First-principles data

compound  space group  system  method  remark  result  measured
tin monosulfide (SnS)  P4/nmm, no. 129  -  r2SCAN-L  doubtful: it relaxed to a cell whose proportions differ from the given one's by over 8%  calculated band gap 0.82 eV  SnS (orthorhombic, Pnma): band gap = 1.1 eV (approximate)
Ca$_{2}$Mn$_{2}$P$_{2}$N  C2/m, no. 12  (010) surface, 7.4 Å thin film  DFT (PBEsol)  -  workfunction 3.96 eV  -